First-principles data

5-layer stack of H-MoTe2 in AbA CaC AbA BcB CaC stacking, sites lettered from the bottom, anions in capitals / r2SCAN+rVV10 (remark: not checked against measurements) / interlayer binding energy Eb per interface 21.64 meV/Å^2 / electrostatic potential jump from the vacuum below to the vacuum above -108.0 mV / P_2D (out of plane, positive upward) -0.956 pC/m